[r2SCAN] interstitial O at the coincidence interface of Si-terminated CoSi2(111) with N-terminated wurtzite AlN(000-1), most stable interstitial site, one solute atom per 1.10 nm², matched at 9:13 surface cells, rotated by 13.9°, AlN strained by 0.7% and 0.7% (remark: not checked against measurements; an idealized interface, with no sites tried inside the AlN; a lower, rearranged form isn't counted; may not be fully relaxed): segregation energy referenced to an interstitial site in bulk CoSi₂ (negative values favor segregation) = -2.17 eV
[r2SCAN] interstitial O at the Σ5 (310)[001] symmetric tilt grain boundary in fluorite CoSi₂, most stable interstitial site, one solute atom per 0.89 nm² (remark: not checked against measurements): segregation energy referenced to an interstitial site in bulk CoSi₂ (negative values favor segregation) = -1.50 eV
[PBEsol] interstitial oxygen at the coincidence interface joining Si-terminated CoSi₂(111) and Ta-terminated WC-type TaN(0001), one solute atom per 0.86 nm², matched at 7:12 surface cells, rotated by 10.9°, TaN strained by -2.2% and -2.2% (remark: not checked against measurements; an idealized interface, with no sites tried inside the TaN): energy of the solute at its most stable segregation site minus that at an interstitial site in bulk CoSi₂ = -1.64 eV
[r2SCAN] O_i at the CoSi₂(111)/Ru(0001) CSL interface (Si-terminated CoSi₂), one solute atom per 0.86 nm², matched at 7:13 surface cells, rotated by 5.2°, Ru strained by 2% and 2% (remark: not checked against measurements; an idealized interface, with no sites tried inside the Ru): energy of the solute at its most stable segregation site minus that at an interstitial site in bulk CoSi₂ = -0.72 eV
[r2SCAN] hydrogen incorporated interstitially at the coincidence phase boundary between (111)-oriented CoSi₂ and (111)-oriented cubic (3C) SiC with each terminated by Si, most stable interstitial site, one solute atom per 1.10 nm², matched at 9:13 surface cells, rotated by 13.9°, SiC strained by 1.5% and 1.5% (remark: not checked against measurements; an idealized interface, with no sites tried inside the SiC): segregation energy referenced to an interstitial site in bulk CoSi₂ (negative values favor segregation) = -1.13 eV